Ruddlesden-Popper Ba3Hf2O7, stress-free, space group I4/mmm, the ideal Ruddlesden-Popper cell's axes a ≤ b
functional: DFT-LDA
remark: the same calculation in r2SCAN+rVV10 missed its lab check
relative contribution of the soft mode to the lattice dielectric constant along a: 0.51
relative contribution of the soft mode to the lattice dielectric constant along b: 0.51

rock-salt MgO, (111) film at 0% biaxial strain, space group Fm-3m, pseudocubic axes a ≤ b ≤ c
functional: r2SCAN+rVV10
remark: this method missed its lab check; r2SCAN+rVV10 missed a lab check of how strain shifts anatase's soft mode
relative contribution of the soft mode to the lattice dielectric constant along a: 1
relative contribution of the soft mode to the lattice dielectric constant along b: 1
soft-mode share of the c-axis lattice permittivity: 1

KNbO3 with the perovskite structure, film orientation: (001), biaxial strain: 0%, SG: R3m, axes: pseudocubic, a ≤ b
functional: DFT-LDA
remark: the same calculation in r2SCAN+rVV10 missed its lab check; the cell is polar, so this may be a frozen ferroelectric's response; r2SCAN+rVV10 missed a lab check of how strain shifts anatase's soft mode
relative contribution of the soft mode to the lattice dielectric constant along a: 0.75
relative contribution of the soft mode to the lattice dielectric constant along b: 0.75